Computed values

Within DFT-LDA, Sc5InAlN7 [R3m, #160] (remark: doubtful: it includes the strain energy of another functional's geometry) is found to have a ΔE_f of -1.90 eV atom⁻¹.
zinc-blende GaAs (+6.75% [001]/[110] shear strain) was studied in optPBE-vdW, where its lowest ω_opt(Γ) (< 0 if imaginary) equals 238.0 cm-1.
Within r²SCAN, TlBiTe2 [R3m, #160] (remark: without LO-TO splitting) is found to have a highest Γ-point phonon frequency of 118 cm-1.
PbCdO2 [Pnma, #62] (at 8 GPa) was studied in DD-r2SCANH, where its theoretical minimum vertical band gap equals 2.571 eV.
Within DFT-LDA, zinc-blende InP [F-43m] (+2% biaxial strain in the (110) plane, other dimensions held) is found to have a lowest ω_opt(Γ) (< 0 if imaginary) of 288.1 cm-1.
Rb2AgRhH6 [P-3m1, #164] ((0001) plane strained biaxially by -1.5%) was studied in PET-MAD-S 1.6 (machine-learned potential), where its volume per atom equals 15.9 A^3/atom.
Within MACE-MPA-0 (machine-learned potential), Nb3C2 [P4/mbm, #127] is found to have an elastic stiffness coefficient c44 of 106.5 GPa, a polycrystalline Poisson's ratio ν (Hill average) of 0.312, a polycrystalline longitudinal elastic wave velocity v_l of 7.425 km/s, a transverse acoustic velocity v_T in polycrystalline form of 3.879 km/s and a Θ_D (elastic) of 559.9 K.
Ba3FeBi2O9 [P-3m1, #164] was studied in PET-OMat-S (machine-learned potential), where its VRH shear modulus G equals 65.08 GPa, its Hill-averaged Young's modulus equals 164.0 GPa, its elastic stiffness coefficient c11 equals 199.2 GPa, its elastic stiffness coefficient c12 equals 71.73 GPa, its elastic stiffness coefficient c13 equals 70.71 GPa and its elastic stiffness coefficient c33 equals 201.1 GPa.